Relaxed structures from a DFT study of an ordered monolayer of the aminosilane C8H21NSi (O-H* + R-SiMe2(NMe2) → O-SiMe2R* + HNMe2, R = butyl) on 4H-SiC(0001), with one OH on each top Si atom

They can include metastable forms, forms that only their symmetry keeps from distorting, and reference structures, such as a clean host or a free molecule. Many lattices were held, and may come from another functional. Learned potentials proposed many of the starting structures, and made any amorphous part.

A slab (22 C, 22 H, 4 O and 17 Si atoms), relaxed in rev-vdW-DF2 with the first 12 atoms held:
65
Lattice="-5.3259 3.0749 0 0 -6.1498 0 0 0 42" pbc="T T F"
H 0 -3.075 1
H -2.663 -1.537 1
H 0 0 1
H -2.663 1.538 1
C 0 -3.075 2.098
C -2.663 -1.537 2.098
C 0 0 2.098
C -2.663 1.537 2.098
Si -1.775 -3.075 2.729
Si -4.438 -1.537 2.729
Si -1.775 0 2.729
Si -4.438 1.537 2.729
C -1.775 -3.075 4.627
C -4.438 -1.538 4.627
C -1.775 0.001 4.624
C -4.439 1.537 4.623
Si -2.661 -1.535 5.258
Si -5.325 0.001 5.261
Si 0 -0.003 5.258
Si -2.666 1.537 5.259
C -2.659 -1.533 7.147
C 0 -0.006 7.15
C -2.669 1.539 7.15
C -5.323 -0.001 7.155
Si -0.89 -4.618 7.773
Si -3.547 -3.062 7.787
Si -0.892 -1.542 7.8
Si -3.546 -0.005 7.799
C -0.891 -4.623 9.66
C -3.546 -3.048 9.678
C -0.891 -1.551 9.714
C -3.538 -0.002 9.712
Si -2.659 -4.588 10.268
Si -5.316 -0.024 10.281
Si -5.325 3.068 10.273
Si -2.656 -1.53 10.397
O -2.58 -4.468 11.925
O -5.255 -0.159 11.946
O -5.312 3.019 11.939
O -2.648 -1.538 12.052
H -0.829 -3.232 12.34
H -5.167 -2.236 12.321
H -3.443 1.95 12.31
Si -2.582 -1.408 13.73
H -0.135 -1.859 13.94
H -1.753 0.925 13.932
H -4.119 -3.302 14.011
H -4.988 -1.802 14.281
H -1.058 -3.321 14.395
C -1.045 -2.222 14.432
C -2.521 0.325 14.427
H -3.481 0.853 14.362
C -4.042 -2.324 14.509
H -0.99 -1.944 15.498
H -2.259 0.231 15.495
C -3.977 -2.569 16.032
H -4.59 -3.46 16.272
H -2.949 -2.834 16.343
H -0.206 -4.263 16.61
H -3.915 -0.491 16.679
C -4.487 -1.411 16.894
C -4.415 -1.723 18.388
H -5.021 -2.611 18.635
H -3.378 -1.936 18.698
H -4.783 -0.884 18.998

A slab (22 C, 22 H, 4 O and 17 Si atoms), relaxed in rev-vdW-DF2 with the first 12 atoms held:
65
Lattice="-5.3259 3.0749 0 0 -6.1498 0 0 0 42" pbc="T T F"
H 0 -3.075 1
H -2.663 -1.537 1
H 0 0 1
H -2.663 1.538 1
C 0 -3.075 2.098
C -2.663 -1.537 2.098
C 0 0 2.098
C -2.663 1.537 2.098
Si -1.775 -3.075 2.729
Si -4.438 -1.537 2.729
Si -1.775 0 2.729
Si -4.438 1.537 2.729
C -1.775 -3.076 4.625
C -4.439 -1.537 4.624
C -1.775 -0.001 4.627
C -4.438 1.539 4.624
Si -5.324 -3.074 5.26
Si -2.664 -1.54 5.256
Si -5.325 0.003 5.259
Si -2.664 1.537 5.261
C -2.665 -1.544 7.143
C -5.324 0.007 7.15
C -5.324 -3.073 7.154
C -2.665 1.534 7.155
Si -0.885 -4.605 7.78
Si -3.547 -3.075 7.8
Si -0.898 -1.531 7.79
Si -3.546 -0.014 7.79
C -0.875 -4.592 9.673
C -3.539 -3.081 9.712
C -0.904 -1.518 9.686
C -3.539 -0.024 9.691
Si -5.318 -3.058 10.291
Si -5.314 0.032 10.265
Si -2.643 1.519 10.275
Si -2.661 -1.552 10.39
O -5.278 -2.99 11.948
O -5.2 0.173 11.921
O -2.524 1.407 11.935
O -2.58 -1.596 12.055
H -0.778 -5.664 12.303
H -0.63 -2.411 12.306
H -3.38 1.119 12.329
Si -2.845 -1.624 13.729
H -5.303 -1.231 13.906
H -3.733 -3.918 14.066
H -1.516 0.358 14.08
H -0.444 -1.027 14.179
H -1.958 -3.913 14.291
H -4.425 0.258 14.327
C -4.407 -0.836 14.392
C -2.88 -3.346 14.454
C -1.427 -0.653 14.51
H -3.026 -3.229 15.543
H -4.449 -1.104 15.463
C -1.439 -0.518 16.048
H -0.964 0.444 16.325
H -2.476 -0.449 16.43
H -4.977 1.416 16.442
H -1.127 -2.618 16.52
C -0.7 -1.635 16.788
C -0.736 -1.453 18.305
H -0.279 -0.493 18.598
H -1.773 -1.454 18.681
H -0.19 -2.257 18.823

A slab (22 C, 22 H, 4 O and 17 Si atoms), relaxed in rev-vdW-DF2 with the first 12 atoms held:
65
Lattice="-5.3259 3.0749 0 0 -6.1498 0 0 0 42" pbc="T T F"
H 0 -3.075 1
H -2.663 -1.537 1
H 0 0 1
H -2.663 1.538 1
C 0 -3.075 2.098
C -2.663 -1.537 2.098
C 0 0 2.098
C -2.663 1.537 2.098
Si -1.775 -3.075 2.729
Si -4.438 -1.537 2.729
Si -1.775 0 2.729
Si -4.438 1.537 2.729
C -1.775 -3.075 4.626
C -4.438 -1.538 4.626
C -1.776 0 4.626
C -4.439 1.537 4.619
Si -2.663 -1.537 5.26
Si -5.323 0.003 5.258
Si -2.667 1.538 5.258
Si -5.325 3.071 5.258
C -5.321 0.004 7.149
C -2.67 1.539 7.149
C -5.325 3.068 7.149
C -2.662 -1.538 7.152
Si -0.889 -4.612 7.762
Si -3.551 -3.068 7.798
Si -0.893 -1.542 7.799
Si -3.544 -0.005 7.799
C -0.891 -4.611 9.628
C -3.558 -3.06 9.71
C -0.896 -1.551 9.713
C -3.535 -0.006 9.714
Si -2.655 -4.593 10.276
Si -5.315 -0.021 10.277
Si -0.025 0.002 10.276
Si -2.661 -1.542 10.392
O -2.59 -4.472 11.935
O -5.257 -0.156 11.94
O -0.171 0.04 11.933
O -2.651 -1.548 12.051
H -0.831 -3.207 12.332
H -5.152 -2.183 12.285
H -2.154 0.897 12.336
Si -2.619 -1.549 13.735
H -4.2 -3.391 13.809
H -0.158 -1.933 14.041
H -3.455 0.803 14.054
H -4.998 -1.908 14.337
H -1.679 0.714 14.267
H -1.063 -3.44 14.373
C -2.631 0.188 14.433
C -4.075 -2.505 14.451
C -1.084 -2.344 14.459
H -1.107 -2.117 15.54
H -2.752 0.096 15.524
C -3.974 -2.964 15.919
H -3.039 -3.53 16.08
H -4.789 2.46 16.104
H -4.939 -1.203 16.734
C -4.089 -1.867 16.981
H -3.189 -1.228 16.975
H -5.197 -3.051 18.44
C -4.275 -2.448 18.383
H -3.433 -3.108 18.651
H -4.34 -1.659 19.147

A slab (26 C, 24 H, 5 O and 21 Si atoms), relaxed in rev-vdW-DF2 with the first 15 atoms held:
76
Lattice="-5.3259 -6.1498 0 2.663 -4.6124 0 0 0 42" pbc="T T F"
H -2.663 -7.687 1
H 0 -6.149 1
H -2.663 -4.612 1
H 0 -3.075 1
H 0 0 1
C -2.663 -7.687 2.098
C 0 -6.15 2.098
C -2.663 -4.612 2.098
C 0 -3.075 2.098
C 0 0 2.098
Si -1.775 -9.225 2.729
Si -1.775 -6.15 2.729
Si 0.888 -4.612 2.729
Si -1.775 -3.075 2.729
Si 0.888 -1.538 2.729
C -1.776 -9.223 4.624
C -4.438 -7.685 4.624
C -1.776 -6.149 4.624
C 0.889 -4.614 4.625
C -1.775 -3.077 4.625
Si -2.663 -7.686 5.26
Si 0 -6.152 5.257
Si -5.324 -6.147 5.262
Si -2.666 -4.613 5.262
Si 0.003 -3.075 5.256
C -0.001 -6.153 7.145
C 0.005 -3.074 7.144
C -2.66 -10.757 7.156
C -2.662 -7.685 7.151
C -2.668 -4.613 7.156
Si -3.547 -9.215 7.798
Si -0.893 -7.686 7.799
Si -3.547 -6.157 7.806
Si -0.887 -4.611 7.775
Si -0.887 -1.537 7.777
C -3.543 -9.209 9.702
C -0.89 -7.683 9.706
C -3.542 -6.16 9.719
C -0.882 -4.608 9.663
C -0.88 -1.535 9.666
Si -2.661 -10.757 10.289
Si 0.018 -6.138 10.278
Si -2.646 -4.61 10.284
Si 0.005 -3.07 10.282
Si -2.65 -7.687 10.399
O -2.624 -10.696 11.95
O 0.174 -6.084 11.938
O -2.504 -4.635 11.947
O 0.064 -3.1 11.943
O -2.568 -7.685 12.05
H 1.809 -4.382 12.328
H -0.618 -5.723 12.391
H -3.341 -4.858 12.406
H -0.772 -2.84 12.386
Si -2.603 -7.734 13.727
H 0.201 -1.267 13.866
H -4.432 -5.519 13.976
H -1.747 -5.333 14.01
H -0.534 -6.6 14.229
H 0.745 -2.861 14.434
C 0.986 -1.785 14.425
C -1.681 -9.173 14.496
C -1.576 -6.318 14.469
H -3.284 -4.314 14.637
H 0.9 -5.209 15.293
H -2.116 -9.32 15.5
H -4.349 -7.586 15.472
C -1.702 -6.193 15.998
H -1.204 -4.089 16.118
H -2.758 -6.039 16.279
C 0.637 -5.202 16.363
H -1.387 -7.137 16.481
C -0.868 -5.039 16.577
H 0.998 -6.152 16.795
H 1.201 -4.381 16.833
H -1.078 -4.952 17.658

A slab (26 C, 24 H, 5 O and 21 Si atoms), relaxed in rev-vdW-DF2 with the first 15 atoms held:
76
Lattice="-5.3259 -6.1498 0 2.663 -4.6124 0 0 0 42" pbc="T T F"
H -2.663 -7.687 1
H 0 -6.149 1
H -2.663 -4.612 1
H 0 -3.075 1
H 0 0 1
C -2.663 -7.687 2.098
C 0 -6.15 2.098
C -2.663 -4.612 2.098
C 0 -3.075 2.098
C 0 0 2.098
Si -1.775 -9.225 2.729
Si -1.775 -6.15 2.729
Si 0.888 -4.612 2.729
Si -1.775 -3.075 2.729
Si 0.888 -1.538 2.729
C -1.776 -9.223 4.624
C -4.438 -7.685 4.625
C -1.776 -6.149 4.625
C 0.89 -4.614 4.625
C -1.775 -3.077 4.625
Si -2.663 -7.686 5.26
Si 0 -6.152 5.257
Si -5.324 -6.147 5.263
Si -2.666 -4.613 5.263
Si 0.003 -3.075 5.256
C -0.002 -6.153 7.146
C 0.005 -3.074 7.144
C -2.66 -10.757 7.157
C -2.662 -7.685 7.152
C -2.668 -4.613 7.157
Si -3.547 -9.216 7.799
Si -0.894 -7.686 7.8
Si -3.547 -6.157 7.806
Si -0.887 -4.611 7.776
Si -0.886 -1.538 7.777
C -3.543 -9.209 9.704
C -0.891 -7.682 9.707
C -3.541 -6.16 9.719
C -0.882 -4.608 9.665
C -0.88 -1.535 9.665
Si -2.66 -10.758 10.289
Si 0.018 -6.137 10.277
Si -2.647 -4.609 10.285
Si 0.004 -3.069 10.285
Si -2.651 -7.688 10.402
O -2.617 -10.703 11.95
O 0.182 -6.079 11.936
O -2.511 -4.634 11.947
O 0.058 -3.097 11.946
O -2.57 -7.689 12.054
H 1.814 -4.421 12.335
H -0.604 -5.713 12.394
H -3.349 -4.865 12.401
H -0.776 -2.823 12.383
Si -2.602 -7.733 13.731
H 0.197 -1.262 13.901
H -4.434 -5.517 13.979
H -1.749 -5.337 13.982
H -0.523 -6.588 14.21
C 0.991 -1.782 14.446
C -1.681 -9.173 14.502
C -1.568 -6.313 14.454
H 0.749 -2.858 14.455
H -3.283 -4.316 14.64
H -2.115 -9.32 15.507
H -4.327 -7.586 15.494
C -1.657 -6.158 15.98
H -1.102 -4.071 15.991
H 0.261 -5.179 16.173
H -2.702 -5.979 16.292
H -1.343 -7.095 16.479
C -0.785 -5.006 16.491
C -0.847 -4.827 18.007
H -1.881 -4.63 18.338
H -0.222 -3.985 18.342
H -0.498 -5.734 18.527

A slab (26 C, 24 H, 5 O and 21 Si atoms), relaxed in rev-vdW-DF2 with the first 15 atoms held:
76
Lattice="-5.3259 -6.1498 0 2.663 -4.6124 0 0 0 42" pbc="T T F"
H -2.663 -7.687 1
H 0 -6.149 1
H -2.663 -4.612 1
H 0 -3.075 1
H 0 0 1
C -2.663 -7.687 2.098
C 0 -6.15 2.098
C -2.663 -4.612 2.098
C 0 -3.075 2.098
C 0 0 2.098
Si -1.775 -9.225 2.729
Si -1.775 -6.15 2.729
Si 0.888 -4.612 2.729
Si -1.775 -3.075 2.729
Si 0.888 -1.538 2.729
C -1.776 -9.224 4.624
C -4.438 -7.686 4.624
C -1.776 -6.149 4.624
C 0.889 -4.614 4.624
C -1.774 -3.077 4.625
Si -2.662 -10.76 5.262
Si -2.663 -7.687 5.259
Si 0 -6.152 5.257
Si -2.665 -4.613 5.262
Si 0.003 -3.075 5.257
C -2.663 -7.687 7.149
C 0 -6.154 7.146
C 0.005 -3.075 7.145
C -2.662 -10.758 7.156
C -2.667 -4.614 7.155
Si -3.548 -9.217 7.8
Si -0.894 -7.686 7.797
Si -3.548 -6.159 7.8
Si -0.885 -4.613 7.776
Si -0.886 -1.539 7.781
C -3.543 -9.212 9.707
C -0.891 -7.684 9.702
C -3.543 -6.162 9.708
C -0.878 -4.612 9.665
C -0.878 -1.538 9.673
Si -5.32 -6.147 10.292
Si 0.019 -6.144 10.284
Si -2.646 -4.614 10.27
Si 0.006 -3.075 10.292
Si -2.653 -7.685 10.393
O 0.189 -6.121 11.944
O -2.52 -4.651 11.93
O -2.593 -7.665 12.045
O -5.257 -6.087 11.954
O 0.059 -3.119 11.956
H -0.618 -5.845 12.425
H -3.356 -4.92 12.366
H 1.843 -4.424 12.355
H -0.81 -2.949 12.379
Si -2.583 -7.676 13.722
H 0.242 -1.501 13.774
H -1.623 -5.264 13.961
H -4.498 -5.454 14.062
H -3.178 -4.264 14.279
C -1.579 -9.072 14.433
C -1.576 -6.245 14.445
C -4.299 -7.819 14.526
H -0.518 -6.552 14.497
H 0.855 -3.859 14.663
H -1.398 -3.157 15.193
H -4.381 -6.992 15.253
C 0.755 -2.964 15.308
H -1.739 -9.069 15.526
H -1.922 -6.108 15.483
C -0.631 -2.965 15.964
H 1.512 -3.082 16.106
H -0.844 -1.953 16.357
H -0.437 -4.986 16.769
C -0.752 -3.983 17.098
H -1.786 -4.059 17.473
H -0.107 -3.696 17.946

A slab (30 C, 26 H, 6 O and 25 Si atoms), relaxed in rev-vdW-DF2 with the first 18 atoms held:
87
Lattice="-5.3259 6.1498 0 -5.3259 -3.0749 0 0 0 42" pbc="T T F"
H -2.663 -1.537 1
H -5.326 0 1
H 0 0 1
H -7.989 1.538 1
H -2.663 1.538 1
H -5.326 3.075 1
C -2.663 -1.538 2.098
C -5.326 0 2.098
C 0 0 2.098
C -7.989 1.537 2.098
C -2.663 1.537 2.098
C -5.326 3.075 2.098
Si -4.438 -1.538 2.729
Si -7.101 0 2.729
Si -1.775 0 2.729
Si -4.438 1.537 2.729
Si -7.101 3.075 2.729
Si -4.438 4.612 2.729
C -4.439 -1.535 4.623
C -7.101 -0.002 4.626
C -1.775 -0.001 4.623
C -4.437 1.538 4.626
C -7.102 3.075 4.625
C -4.438 4.613 4.628
Si -5.326 -3.071 5.257
Si -2.664 -1.537 5.257
Si -5.326 0.003 5.261
Si -7.986 1.536 5.261
Si -2.662 1.534 5.262
Si -5.327 3.073 5.261
C -5.326 -3.068 7.145
C -2.665 -1.54 7.146
C -5.326 0.005 7.153
C -7.984 1.531 7.153
C -2.66 1.529 7.156
C -5.329 3.072 7.154
Si -6.207 -1.526 7.797
Si -3.557 -0.008 7.798
Si -6.212 1.534 7.812
Si -8.876 3.068 7.781
Si -3.55 3.068 7.785
Si -6.214 4.62 7.775
C -6.2 -1.516 9.702
C -3.557 -0.022 9.704
C -6.208 1.538 9.735
C -8.871 3.057 9.672
C -3.544 3.054 9.676
C -6.206 4.628 9.664
Si -5.311 -3.063 10.287
Si -7.992 1.516 10.317
Si -2.65 1.514 10.277
Si -5.312 3.095 10.283
Si -7.971 4.584 10.282
Si -5.316 0.008 10.399
O -2.538 1.417 11.937
O -5.199 3.23 11.941
O -7.823 4.459 11.945
O -5.231 -2.992 11.959
O -8.027 1.472 11.975
O -5.217 0.042 12.057
H -0.738 0.458 12.33
H -3.311 0.967 12.339
H -8.87 1.071 12.301
H -6.01 3.638 12.327
H -8.575 3.977 12.357
Si -5.377 0.031 13.744
H -6.638 2.142 13.741
H -2.819 -0.122 14.018
H -4.164 2.888 14.087
H -0.99 0.81 14.245
H -2.277 2.059 14.281
H -3.668 -1.608 14.469
C -6.549 -1.219 14.49
C -3.73 -0.507 14.482
C -5.937 1.686 14.458
H -6.075 4.454 14.552
H -9.045 2.185 14.932
C -4.872 2.691 14.909
H -6.557 1.413 15.335
C -5.461 4.027 15.369
H -3.718 -0.199 15.543
H -6.394 -1.115 15.58
H -4.273 2.263 15.735
C -4.385 5.029 15.782
H -10.143 2.901 16.138
H -6.161 3.849 16.207
H -9.08 1.547 16.59

A slab (30 C, 26 H, 6 O and 25 Si atoms), relaxed in rev-vdW-DF2 with the first 18 atoms held:
87
Lattice="-7.9889 -4.6124 0 2.663 -4.6124 0 0 0 42" pbc="T T F"
H -5.326 -6.15 1
H -2.663 -4.612 1
H -5.326 -3.075 1
H 0 -3.075 1
H -2.663 -1.537 1
H 0 0 1
C -5.326 -6.15 2.098
C -2.663 -4.612 2.098
C -5.326 -3.075 2.098
C 0 -3.075 2.098
C -2.663 -1.538 2.098
C 0 0 2.098
Si -4.438 -7.687 2.729
Si -1.775 -6.15 2.729
Si -4.438 -4.612 2.729
Si 0.888 -4.612 2.729
Si -1.775 -3.075 2.729
Si 0.888 -1.538 2.729
C -4.44 -7.686 4.625
C -1.774 -6.152 4.624
C -4.439 -4.614 4.625
C 0.888 -4.61 4.626
C -1.774 -3.074 4.625
C 0.887 -1.537 4.627
Si -5.329 -6.151 5.264
Si -2.661 -4.614 5.254
Si 2.663 -4.611 5.261
Si -5.327 -3.077 5.257
Si 0.001 -3.074 5.266
Si -2.66 -1.536 5.26
C -2.66 -4.615 7.14
C -5.328 -3.078 7.146
C -5.325 -9.223 7.152
C -5.33 -6.151 7.16
C 0.001 -3.072 7.162
C -2.659 -1.535 7.15
Si -3.549 -6.149 7.779
Si -6.219 -4.611 7.801
Si -0.889 -4.613 7.791
Si -3.548 -3.078 7.773
Si 1.778 -3.084 7.807
Si -0.883 -1.528 7.802
C -6.205 -7.699 9.717
C -3.541 -6.148 9.673
C -6.215 -4.608 9.711
C -0.884 -4.615 9.694
C -3.541 -3.081 9.659
C -0.876 -1.522 9.705
Si -5.309 -6.151 10.28
Si -2.655 -4.611 10.299
Si -5.302 -3.067 10.278
Si 0.005 -3.07 10.302
Si -2.652 -1.546 10.289
Si -7.978 -4.612 10.4
O -5.17 -6.175 11.942
O -5.121 -3.015 11.945
O -2.577 -1.632 11.947
O -2.599 -4.609 11.967
O 0.06 -3.007 11.962
O -7.913 -4.607 12.051
H -0.78 -6.483 12.347
H -0.828 -2.824 12.346
H -3.26 -7.324 12.422
H -6.006 -6.416 12.395
H -3.478 -4.475 12.381
Si -7.935 -4.639 13.731
H 0.224 -4.572 13.733
H -4.363 -6.825 13.975
H 0.873 -2.414 14.106
H -1.745 -2.422 14.216
C -4.278 -7.807 14.448
H -5.85 -5.783 14.379
H -5.881 -3.491 14.437
C -6.915 -6.017 14.474
C 0.984 -4.858 14.474
H -1.439 -6.29 14.64
C -1.962 -1.666 14.993
H 0.89 -4.154 15.322
H -3.43 -4.047 15.253
H -4.565 -7.687 15.508
C -0.736 -6.485 15.474
H -7.135 -6.011 15.556
H -1.284 -1.904 15.833
C -3.614 -3.282 16.029
H -0.975 -5.733 16.249
H -4.635 -3.426 16.411
H -2.912 -3.486 16.856

A slab (30 C, 26 H, 6 O and 25 Si atoms), relaxed in rev-vdW-DF2 with the first 18 atoms held:
87
Lattice="-5.3259 6.1498 0 -5.3259 -3.0749 0 0 0 42" pbc="T T F"
H -2.663 -1.537 1
H -5.326 0 1
H 0 0 1
H -7.989 1.538 1
H -2.663 1.538 1
H -5.326 3.075 1
C -2.663 -1.538 2.098
C -5.326 0 2.098
C 0 0 2.098
C -7.989 1.537 2.098
C -2.663 1.537 2.098
C -5.326 3.075 2.098
Si -4.438 -1.538 2.729
Si -7.101 0 2.729
Si -1.775 0 2.729
Si -4.438 1.537 2.729
Si -7.101 3.075 2.729
Si -4.438 4.612 2.729
C -4.44 -1.534 4.622
C -7.1 -0.002 4.627
C -1.775 -0.001 4.623
C -4.437 1.538 4.625
C -7.102 3.075 4.625
C -4.438 4.612 4.627
Si -5.326 -3.071 5.254
Si -2.666 -1.536 5.257
Si -5.325 0.003 5.263
Si -7.986 1.536 5.261
Si -2.662 1.534 5.262
Si -5.328 3.072 5.26
C -5.325 -3.068 7.141
C -2.669 -1.539 7.148
C -5.324 0.005 7.157
C -7.984 1.532 7.153
C -2.661 1.529 7.155
C -5.33 3.07 7.152
Si -6.209 -1.529 7.795
Si -3.556 -0.005 7.807
Si -6.213 1.533 7.814
Si -8.878 3.067 7.782
Si -3.55 3.069 7.781
Si -6.214 4.62 7.767
C -6.208 4.629 9.648
C -6.205 -1.519 9.693
C -3.554 -0.017 9.724
C -6.208 1.536 9.741
C -8.874 3.057 9.68
C -3.547 3.06 9.669
Si -5.32 -3.061 10.28
Si -7.993 1.516 10.315
Si -2.66 1.525 10.292
Si -5.315 3.101 10.275
Si -7.966 4.586 10.273
Si -5.319 -0.001 10.407
O -5.222 3.277 11.925
O -7.776 4.463 11.928
O -5.228 -3.007 11.954
O -8.03 1.416 11.987
O -2.645 1.462 11.957
O -5.332 -0.031 12.055
H -8.959 1.256 12.292
H -6.063 3.639 12.298
H -0.751 0.351 12.36
H -2.476 2.34 12.363
H -8.561 4.104 12.394
Si -5.26 0.035 13.731
H -4.457 2.364 13.84
H -2.834 -0.607 14.093
H -6.185 2.258 14.154
H -3.915 -2.028 14.266
H -7.705 -0.192 14.341
H -1.616 1.267 14.297
C -3.818 -0.942 14.446
C -5.211 1.791 14.397
C -6.773 -0.748 14.536
H -3.854 -0.805 15.54
H -6.597 -0.688 15.625
H -4.26 3.971 15.732
C -4.94 1.928 15.901
H -3.951 1.498 16.147
H -5.968 3.812 16.156
C -4.965 3.39 16.358
H -5.681 1.357 16.494
C -4.609 3.568 17.833
H -3.593 3.192 18.041
H -4.643 4.626 18.135
H -5.307 3.011 18.48
